Task: estimate the r²SCAN result for Zn2MnSe3 in Cc.
Answer: Neel temperature 32 K, mean field temperature 164 K, Curie Weiss temperature -175 K, magnon bandwidth 18 meV and fastest magnon speed 9.6 km/s

Q: What does r2SCAN+rVV10 shifted to the HSE06 gap give for BaH2At in #69?
A: The refractive index at long wavelengths is 2.01, the electronic permittivity is 4.03, the refractive index at 589 nm is 2.08, the birefringence at long wavelengths is 0.050, the birefringence at 589 nm is 0.045 and the Abbe number is 18.

Task: estimate the r2SCAN+U result for CuFeF5 in #2.
Answer: mean electron effective mass 8.60 m_e

Q: What does r²SCAN give for Ta2CAs in #194?
A: The mean interband ε2 from 800 to 2500 nm is 27.

Task: estimate the HSE result for Sr3Cu2O4Cl2 in #139.
Answer: sizes of the largest moments within atomic spheres (Cu) 0.66 μB

Task: estimate the r²SCAN result for Y10Mg3Ru in P63/mmc.
Answer: states at the Fermi level per eV per atom of its element (Y 4d) 0.98 and states at the Fermi level per eV per atom of its element (Ru 4d) 0.23

Q: What does r²SCAN give for La6AuIn in #139?
A: The volume is 32.3 Å³/atom.

Task: estimate the r²SCAN result for ScTi3 in Pmm2.
Answer: resistivity times mean free path along worst axis 24.8 ×10⁻¹⁶ Ω m²

Q: What does r2SCAN+rVV10 give for K2SCl4 in #139?
A: The hole mass (in the ab plane) is 6.2 m_e.

Task: estimate the r²SCAN result for LiHgPd2F8 in C2/m.
Answer: largest spin moment within a sphere 0.31 μB

Q: What does r2SCAN+rVV10 give for C8H12N6NiO2S2 in #14?
A: The volume is 11.3 Å³/atom.

Q: What does r2SCAN+rVV10 give for CuIBr3 in #2?
A: The electrons per atom (filled shells, Cu 3d) is 9.5, the band centre from the valence band top (filled shells, Cu 3d) is -2.42 eV, the electrons per atom (filled shells, I 5p) is 4.8, the band centre from the valence band top (filled shells, I 5p) is -2.47 eV, the electrons per atom (filled shells, Br 4p) is 5.3 and the band centre from the valence band top (filled shells, Br 4p) is -2.61 eV.